Simulation summary

When a (110) slab of CoMn (space group Pm-3m) (4.0 Å thick) is calculated with PBEsol, the specific surface energy is 2.80 J m⁻².